* Cs4CrTe4 [I-42m], (110) surface, 15.9 Å film: BEEF-vdW conduction band minimum below the vacuum level 3.14 eV
* FrNa2AsS4 [I-42m, tetragonal], (1 0 0) facet, 3.6 Å film: HSE06 conduction band minimum below the vacuum level 2.98 eV
* BaMgF4 [Cmcm, orthorhombic], (0 1 0) facet, 21.6 Å film: LDA conduction band minimum below the vacuum level 2.09 eV
* HfZrTi2S8 [C2/m, monoclinic], nanosheet, 2 layers: r2SCAN conduction band minimum below the vacuum level 5.70 eV
* Cs2Sb2Al2O7 [P-3m1, trigonal], (10-10) facet, 9.9 Å film: HISS conduction band minimum below the vacuum level 2.30 eV
* Cs2OsO2Cl4 [I4/mmm, tetragonal], (1 0 0) facet, 7.2 Å film: r2SCAN conduction band minimum below the vacuum level 4.14 eV
* In2PSb [C2, monoclinic], (1 0 0) facet, 4.4 Å film: HSE06 conduction band minimum below the vacuum level 3.38 eV
* AgCdInS3 [Cm], (010) surface, 4.1 Å film: LDA conduction band minimum below the vacuum level 4.21 eV
* Ba2ZnNAs [P2_1/m, monoclinic], (0 1 0) facet, 8.3 Å film: PBEsol+D3(BJ) conduction band minimum below the vacuum level 1.38 eV
* Ca2CdSb2 [Pnma, orthorhombic], (1 1 0) facet, 7.7 Å film: r2SCAN+rVV10 conduction band minimum below the vacuum level 3.40 eV
* Ga2NP [Pmc21], (110) surface, 15.2 Å film: r2SCAN+D3(BJ)-ATM conduction band minimum below the vacuum level 4.07 eV
* Al2MoO6 [P4_2/mnm, tetragonal], (1 0 0) facet, 6.7 Å film: r2SCAN conduction band minimum below the vacuum level 6.58 eV
* BaPbCl4 [P4/mmm, tetragonal], (1 0 1) facet, 12.2 Å film: PBEsol conduction band minimum below the vacuum level 3.74 eV
* FeSbSe [P2_1/c, monoclinic], (0 1 0) facet, 12.1 Å film: HISS conduction band minimum below the vacuum level 4.38 eV
* GeS2 [Fdd2, orthorhombic], (0 1 0) facet, 9.4 Å film: HSE06 conduction band minimum below the vacuum level 4.38 eV
* AgCd2GaSe4 [Cm], (010) surface, 8.4 Å film: HSE03 conduction band minimum below the vacuum level 4.12 eV